Computed values

Task: estimate the LDA on r²SCAN+rVV10 geometries result for a free-standing (001) film of 6 cation layers cut from polar orthorhombic (Pca21) Hf0.5Zr0.5O2 (polar axis c, Hf and Zr in alternate planes, 1×2 cell, with 2 × (OH⁻ added on the positive face and H⁺ added on the negative face), doped with 1 Ti for Hf per 53 Å² cell, dopants in the outermost cation layer at the polarization's positive face) (remark: the same calculation in r2SCAN+rVV10 missed its lab check).
Answer: segregation energy relative to the slab center (negative = favorable) -0.949 eV per Ti

Q: What does PBEsol on r²SCAN+rVV10 geometries give for a freestanding ZrO₂ membrane with (-111) faces and 6 cation layers, derived from the monoclinic P21/c polymorph (bare, doped with 1 Ti for Zr per 44 Å² cell, dopants in the second cation layer) (remark: the same calculation in r2SCAN+rVV10 missed its lab check)?
A: The segregation energy relative to the slab center (negative = favorable) is 0.009 eV per Ti.

Q: What does one-shot HSE06 on r²SCAN+rVV10 orbitals and geometries give for a freestanding (100)-oriented HfO₂ thin film 6 cation layers thick, cut from the ferroelectric orthorhombic Pca2_1 phase (polar axis c, 1×2 cell, bare, doped with 1 Ti for Hf per 51 Å² cell, dopants in the outermost cation layer) (remark: the same calculation in r2SCAN+rVV10 missed its lab check; the doped film is only metastable with the dopants in the middle)?
A: The segregation energy relative to the slab center (negative = favorable) is -0.771 eV per Ti.